DFT results

HSE06 hybrid DFT gives Lu5Se4O (I4/mmm) an E_form of -1.8 eV atom⁻¹.
r2SCAN meta-GGA predicts that GaIn3NAs3 (R3m) (at 4 GPa) has a unit cell dimension a of 3.989 angstrom, a unit cell dimension c of 39.77 angstrom, a density ρ of 5.934 g/cc and a nearest-neighbor distance averaged over all atoms of 2.395 angstrom.
MS1 gives TiMg6O8 (Fm-3m) (-1% uniaxial strain along [001]) a hole effective mass (harmonic mean over directions) of 2.025 m0.
r2SCAN meta-GGA gives C6H5NO3 (P21/m) (at 1 GPa) a hole effective mass (harmonic mean over directions) of 2.188 m0.
r2SCAN+D3(BJ) predicts that CIn4Cl6O (R3m) has a conduction-band effective mass of 1.39 m0.
HSE06 hybrid DFT gives Ti2FePdSb2 (I-42d) (at 2.5 GPa) a theoretical band gap of 1.2 eV.
GGA-PBEsol gives ZrSc2Pt3In3 (Amm2) an E_form of -0.9 eV atom⁻¹.
rev-vdW-DF2 gives TiOCl (Pmmn) (-1.5% uniaxial strain along [010]) (remark: doubtful: the average over energy may be far from the value at the Fermi level itself, and can even change the other way) a density of states within about 0.2 eV of the Fermi energy of 0.509 states/eV per atom.